Within r2SCAN, CsCl-type cobalt monosilicide is found to have a DOS within ~0.2 eV of EF of 0.516 states/eV per atom, a mean magnitude of the group velocity on the Fermi surface of 2.599 10⁵ m/s, a spin polarisation near the Fermi level of -66.40 %, a largest single-site spin moment (m_max) of 0.942 μB and a structural energy difference relative to the P213 form of 155.7 meV/atom.

Within HLE17, GeHf2Te3 (#164) is found to have a DOS within ~0.2 eV of EF of 0.803 states/eV per atom.